DFT results

Task: estimate the HSE06 on r2SCAN+rVV10 geometries result for an antipolar Pbca HfO$_2$ (100) slab in vacuum (8 cation layers) (orientation given in the axes of a 10.0 × 5.2 × 5.0 Å cell, both faces clean) (remark: not checked against measurements).
Answer: surface energy (mean of both faces) 1.95 J/m², energy relative to the bulk monoclinic (P21/c) phase 457.7 meV per cation, energy of the crystal that it was cut from relative to the bulk monoclinic (P21/c) phase 57.8 meV per cation and magnitude of the difference between its faces' vacuum levels 0.00 eV

Task: estimate the transition-state theory on optB88-vdW//r2SCAN+rVV10 result for the reaction Mo(CO)6 → Mo(CO)5* + CO on Cl/Si(100)-(2×1) at one Cl per dimer atom (lateral cell area 1.18 nm², under 10 Pa of gas) (remark: not checked against measurements).
Answer: Arrhenius activation energy of desorption of the gaseous product (250 °C) 0.10 eV and log10 of the rate constant of desorption of the gaseous product in s⁻¹ (250 °C) 12.4

Task: estimate the optB88-vdW//r2SCAN+rVV10 result for the reaction O-H* + MoO2Cl2 → O-MoOCl2(OH)* at a full inhibitor layer of acetic acid (bound by AcOH + OH* → C2H3O2* + H2O; 3.9 per nm²), less one molecule per cell, on non-crystalline Ta$_2$O$_5$ with 4.7 surface OH groups per square nanometer (in-plane cell area 1.27 nm²) (remark: not checked against measurements; from a constrained structure, not a true saddle; one patch of a glass that a learned potential made; the slab has a lower form).
Answer: transition-state energy (relative to the separated reactants) -0.19 eV, activation barrier (from the adsorbed state) 1.56 eV and shift of the transition-state energy by the inhibitor (inhibited less uninhibited surface, each at its best site) 1.35 eV

Task: estimate the ωB97M-V//ωB97X-D3(BJ) result for gaseous AlBrI2 (name: bromodiiodoaluminium).
Answer: Al 3s share of the extra electron's orbital in the relaxed anion 34 %, Al 3p share of the extra electron's orbital in the relaxed anion 25 %, I 5p share of the extra electron's orbital in the relaxed anion 24 %, Br 4p share of the extra electron's orbital in the relaxed anion 9 %, share of the extra electron's orbital in the relaxed anion that lies outside the free atoms' occupied shells 8 % and root-mean-square radius of the extra electron's orbital in the relaxed anion 2.3 Å

Task: estimate the r2SCAN+rVV10 result for vacancy-compensated Dy-doped Pca2₁ HfO$_2$, Dy on 6.25% of cation sites and vacancies on 1.56% of O sites (0 GPa, one Hf$_{30}$Dy$_2$O$_{63}$ quasirandom supercell, spatially uniform +P to −P switching, cross-plane oxygen motion through Pbcm) (remark: this method missed its lab check; real films switch at far lower fields).
Answer: intrinsic coercive field from the path's steepest slope (forward) 18.6 MV/cm and intrinsic coercive field from the path's steepest slope (backward) 17.9 MV/cm

Q: What does RPBE//rev-vdW-DF2 give for Ir–CH$_3$C(O)CC(CH$_3$)O bond cleavage in Ir(CH$_3$C(O)CC(CH$_3$)O)(C$_2$H$_4$)$_2$*, yielding Ir(C$_2$H$_4$)$_2$* and CH$_3$C(O)CC(CH$_3$)O*, on Ir(211) (remark: this method puts whole depositions too far uphill)?
A: The reaction energy (each species adsorbed separately) is -1.57 eV.

Task: estimate the r2SCAN+rVV10 result for wurtzite-structure AlN with 8.33% of its cation sites occupied by Y ((0001) thin film under +2% biaxial strain, one quasirandom Al$_{44}$Y$_4$N$_{48}$ supercell, monodomain state) (remark: not checked against measurements).
Answer: elastic constant C11 329 GPa, elastic constant C12 118 GPa, elastic constant C13 110 GPa, elastic constant C33 283 GPa and elastic constant C44 118 GPa

Task: estimate the r2SCAN result for zinc replacing lithium in ferroelectric TaLiO$_3$ (space group R3c).
Answer: unpaired electrons (charge +1) 0.0 and unpaired electrons (charge 0) 1

Task: estimate the HSE06 on r2SCAN geometries result for a Zn atom (bonded to 4 O; 3.50 Å from the defect) (the lower in coupling of 2 such) at an O vacancy holding one H (charge -1; as H on metal; the missing O was bonded to 3 Ga; nearest metals Ga at 1.4 Å, In at 2.1 Å, Zn at 2.4 Å, Ga at 3.3 Å and Ga at 3.4 Å) in amorphous oxide with a metal composition of In:Ga:Zn = 1:3:2 (remark: such values missed their lab check; a learned potential made the glass; metals trap two of the electrons, and in HSE06 such forms are almost never as stable as charge +1).
Answer: quadrupole coupling C_Q of ⁶⁷Zn 14.7 MHz

Q: What does scalar-relativistic ωB97M-V give for the isolated neutral Zr–Cs diatomic system (state: lowest found, energy reference: free atoms) (remark: not checked against measurements)?
A: The interaction energy (0.8 Å apart) is 640.6 eV, the interaction energy (0.9 Å apart) is 414.2 eV, the interaction energy (1 Å apart) is 278.2 eV, the interaction energy (1.1 Å apart) is 190.6 eV, the interaction energy (1.2 Å apart) is 132.1 eV and the interaction energy (1.3 Å apart) is 92.41 eV.

Task: estimate the r2SCAN result for a Si vacancy near the interface of SiO2 on Si0.75Ge0.25(001) strained to Si (4.8 Å into the Si0.75Ge0.25 from interface 2, at a site bonded to 1 Ge + 3 Si) (remark: one site in one model; shallow levels aren't counted; a nearby site is lower; a lower state of another sort isn't counted).
Answer: stable charge with the Fermi level at the VBM of Si0.75Ge0.25 0.00 e and stable charge with the Fermi level at the CBM of Si0.75Ge0.25 -1 e

Q: What does scalar-relativistic r2SCAN give for the isolated neutral He–N diatomic system (energetically lowest electronic state obtained)?
A: The energy of the next electron configuration found above the lowest (1.2 Å apart) is 0.90 eV and the energy of the next electron configuration found above the lowest (1.3 Å apart) is 0.19 eV.

Q: What does ωB97M-V//ωB97X-D3(BJ) give for gaseous SbH2(NHMe) (name: dihydrido(methylamido)antimony)?
A: The change in the cation's energy on relaxing from the neutral's geometry is -0.75 eV.

Task: estimate the ωB97M-V//ωB97X-D3(BJ) result for the product complex of the gas-phase ligand exchange MoCl5 + Al(CH3)3 → Mo(CH3)Cl4 + Al(CH3)2Cl (doublet) (remark: not checked against measurements).
Answer: enthalpy at 298 K relative to the separated reactants -173.6 kJ/mol

Q: What does r2SCAN+rVV10 give for a top Al atom (originally bonded to 3 O) carrying 1 acac (the surface has 1 H on its O atoms) on clean α-Al$_2$O$_3$(0001) (1.37 nm² slab cell)?
A: The Bader charge of the Al atom is 2.59 e, the total Bader charge of the ligands is -0.87 e, the outward displacement of the Al atom is 0.46 Å, the length of the Al atom's shortest bond to the surface is 1.71 Å and the number of the Al atom's remaining bonds to the surface is 3.

Task: estimate the harmonic transition-state theory on RPBE//rev-vdW-DF2 result for the surface reaction MoCl$_5$* + Si* ⟶ MoCl$_4$* + SiCl* on the Mo(321) slab (remark: the barrier may be far too high, as the path may not begin at the reactant's lowest pose; only an estimate, as no saddle converged).
Answer: log10 of the forward rate constant in s⁻¹ (200 °C, per site at unit coverages) -8.5, log10 of the forward rate constant in s⁻¹ (300 °C, per site at unit coverages) -4.6, log10 of the forward rate constant in s⁻¹ (400 °C, per site at unit coverages) -1.9 and log10 of the backward rate constant in s⁻¹ (300 °C, per site at unit coverages) -6.2